Calculated properties

We ran rev-vdW-DF2 on Co(iPr-dad)2 adsorbed on Si-terminated CoSi2(111) precovered with 5.4 Cl per nm² (1.49 nm² cell, iPr-dad: 1,4-diisopropyl-1,4-diazabutadiene) and found that its maximum C–C bond distance in the adsorbate is 1.53 Å, its longest cobalt-nitrogen bond length in the adsorbate is 1.93 Å and its longest carbon-nitrogen bond length in the adsorbate is 1.48 Å.